annealed (680 °C, 825 s) Ge stack of 100 nm with P at 1×10²⁰ per cm³ atop a substrate with Ga at 1×10¹⁷ per cm³ / VASP (PBE) / active surface dopant concentration Ns 6.61 10¹⁹ cm⁻³
60 nm thick Ge layer doped with 1×10²⁰ cm⁻³ As on a substrate with 1×10¹⁶ cm⁻³ Ga after annealing for 0.03 s at 800 °C / VASP (LDA) / active surface dopant concentration Ns 5.68 10¹⁹ cm⁻³